First-principles data

a-SiO2 slab with 4.1 surface OH per nm², tricarbonyl(2,3-dimethylbutadiene)ruthenium adsorbed on a full inhibitor layer of bis(dimethylamino)dimethylsilane (bound by SiMe2(NMe2)2 + H* → SiC4H12N* + C2H7N; 2.1 per nm²), lateral cell area: 1.45 nm² | ωB97M-V//r2SCAN+rVV10 (remark: not checked against measurements; one patch of a glass that a learned potential made; the slab has a lower form) | molecular E_ads, negative for exothermic adsorption -0.81 eV
amorphous TiO2 with 4.1 OH per nm², RuO4 adsorbed, 1.46 nm² cell | optB88-vdW//r2SCAN+rVV10 (remark: not checked against measurements; one patch of a glass that a learned potential made) | molecular E_ads, negative for exothermic adsorption -0.60 eV
a-HfO2 slab with 6.7 surface OH per nm², tetrakis(dimethylamido)hafnium adsorbed on a full inhibitor layer of trimethoxy(phenyl)silane (bound by SiPh(OMe)3 + H* → SiC8H11O2* + CH4O; 2.5 per nm²), lateral cell area: 1.19 nm² | HSE06-D3(BJ)//r2SCAN+rVV10 (remark: not checked against measurements; one patch of a glass that a learned potential made) | molecular E_ads, negative for exothermic adsorption -0.88 eV
clean TiN(100), dichlorobis(cyclopentadienyl)hafnium adsorbed, lateral cell area: 1.16 nm² | r2SCAN+rVV10 (remark: not checked against measurements) | molecular E_ads, negative for exothermic adsorption -1.32 eV